DFT results

Pt2MgLi2Si2 (space group R-3m); r²SCAN; electric field gradient asymmetry η at the silicon nucleus: 0.00
C14H20N2O2S (space group P-1); r2SCAN+rVV10; average volume of carbon atoms by Bader partitioning: 10.9 Å3; average volume of hydrogen atoms by Bader partitioning: 6.4 Å3; average volume of oxygen atoms by Bader partitioning: 17.3 Å3; average volume of nitrogen atoms by Bader partitioning: 10.7 Å3; average volume of sulfur atoms by Bader partitioning: 5.5 Å3
Ga2Sr3Sb4 (space group C2/c); r2SCAN+rVV10; electron effective mass along the b axis: 0.26 mₑ; effective electron mass at 2° to the c direction: 0.49 mₑ; me* at 2° from the (100) plane normal: 0.65 mₑ
In4Ag11Mg9 (space group Cmmm); r²SCAN; density of states at the Fermi level: 0.24 per eV per atom
Ni2Mg3Si (space group Fd-3m); r²SCAN; average partial charge on magnesium by Bader partitioning: 1.47 e; average partial charge on nickel by Bader partitioning: -1.91 e; average partial charge on silicon by Bader partitioning: -0.58 e
Pd5Rh (space group Cmmm); r²SCAN; optical reflectivity R at 450 nm: 69 %; optical reflectivity R at 550 nm: 72 %; optical reflectivity R at 633 nm: 73 %; optical reflectivity R at 650 nm: 74 %
AlNaP2S6 (space group Fdd2); r²SCAN; bulk modulus B: 23 GPa
filled beta-Mn-type Pt2Mo3N; r²SCAN; N quadrupolar coupling constant CQ (absolute value): 0.320 MHz; N NQR frequency ν_NQR (highest line): 0.240 MHz